Calculated properties

| Compound | Symmetry | Case | Method | Remark | Result |
|---|---|---|---|---|---|
| Sr3Al2As4 | C2/c | Ti_Al, on 1 of 8 sublattice sites | HSE06 | - | theoretical widest gap near the Fermi level 1.489 eV; theoretical gap between filled and empty levels 1.489 eV; net spin moment of the cell 1 μB; largest spin moment on one atom 0.824 μB |
| (11-20)-oriented GaB2P2Sb surface | P3m1 | 7.2 Å thick layer | r²SCAN+D4 | doubtful: it includes the strain energy of another functional's geometry | surface energy 0.99 J/m2 |
| Fe3ZnAl4 | P4/mmm | - | OFR2 | doubtful | density of states within about 0.4 eV of the Fermi level 0.643 states/eV per atom; spin polarisation near the Fermi level 4.73 %; largest spin moment on one atom 2.076 μB |
| Ti2Pt2GeSi | R3m | neutral V_Ge (site 2 of 2), 48-atom simulation cell | PBEsol | doubtful | net spin moment of the cell 0.200 μB; largest spin moment on one atom 0.036 μB |
| potassium tetrafluoromanganate(III) | P21/c | neutral K_i, 24-atom simulation cell | r2SCAN | - | largest shift of a host atom 1.810 Å |
| OsTlO3 | R-3 | neutral V_O, 40-atom simulation cell | r2SCAN | - | mean outward shift of the defect site's first shell of neighbours -0.264 Å; largest shift of a host atom 0.521 Å |
| indium monosulfide | Pnnm | Hf_In, on 1 of 16 sublattice sites | PBEsol | doubtful | substitution energy -1.37 eV |
| (0001)-oriented C40 tantalum digermanide surface | - | 4.5 Å thick layer | PBEsol | - | work function 4.40 eV |
| CaMg5Sc4 | P4/mmm | Lu substituting for Sc (next to 8 Mg and 6 Sc), 1 in 16 | r2SCAN | - | lattice constant a 3.652 Å; lattice constant c 18.64 Å; mean distance from the doped site to its 14 nearest neighbours 3.366 Å; change in volume per atom 0.501 % |
| La2Ru2Al | Immm | neutral La_Al, 35-atom cell, μi = μi(pure element) | PET-OMAD-S (machine-learned potential) | - | defect formation energy 0.37 eV |
| (001)-oriented orthorhombic GdTiO3 surface | - | 8.0 Å thick layer | PBEsol+DMFT | - | largest lasting moment of a d shell in the paramagnet 0.525 μB; largest instantaneous moment of a d shell 1.353 μB; mass enhancement of the quasiparticles 2.121 |
| Rh2Si | Pnma | - | AM05 | - | density of states within about 0.4 eV of the Fermi level 0.677 states/eV per atom |